First-principles data

According to HSE06 on r2SCAN geometries, an O atom (bonded to 4 In; to 3 In without the defect; 3.92 Å from the defect) at an O vacancy (charge 0; the missing O was bonded to 3 In and 1 Zn; nearest metals Zn at 1.8 Å, In at 1.8 Å, In at 2.5 Å, In at 2.7 Å and Zn at 3.8 Å) in amorphous InZnO_x (In/Zn = 2/1) (remark: such values missed their lab check; a learned potential made the glass) has a quadrupole coupling C_Q of ¹⁷O of 2.39 MHz.

According to r2SCAN+rVV10//rev-vdW-DF2, the surface reaction Ni(CH2CHCH2)2* + H* → Ni(CH2CHCH2)* + CH3CHCH2* on the Al-terminated NiAl(100) surface (remark: this method puts whole depositions too far uphill) has a reaction energy (each species adsorbed separately) of -0.76 eV.